| Crystal | Symmetry | System | Functional | Volume per atom [Å3/atom] |
|---|---|---|---|---|
| GeSc4Te7 | P-3m1, trigonal | -1.6% biaxial strain parallel to (0001) | rev-vdW-DF2 | 29 |
| hafnium tantalum tungsten carbide Hf2Ta3WC6 | C2, monoclinic | - | PBE | 11 |
| ordered Sc0.6Al0.4N | R-3m, rhombohedral | +2.4% biaxial strain parallel to (0001) | PBEsol | 10 |
| tin lead oxide SnPbO2 | P4mm, tetragonal | -1.5% biaxial strain parallel to (001) | PBE+D3(BJ) | 18 |
| Ta2W intermetallic | Fmmm, orthorhombic | uniaxial strain ε = -0.75% along [100] | LDA | 16 |
| GeSb2Se2Te2 | Pmm2 | - | PBE | 31 |
| niobium vanadium oxide Nb3VO8 | Cmmm, orthorhombic | uniaxial strain ε = -1.2% along [001] | r2SCAN | 11 |
| Ti4WCN4 | Imm2 | - | SevenNet-0 (machine-learned potential) | 10 |
| Ge2Sc2Te5 | P-3m1, trigonal | - | rev-vdW-DF2 | 29 |
| copper manganese bismuth selenide CuMn2BiSe4 | Cm, monoclinic | - | PET-OMat-S (machine-learned potential) | 27 |
| FePt2Ni5 | P4/mmm | -0.75% biaxial strain in the (001) plane | PET-OMat-S (machine-learned potential) | 12 |
| zirconium titanium sulfide Zr2TiS6 | C2/m, monoclinic | - | rev-vdW-DF2 | 21 |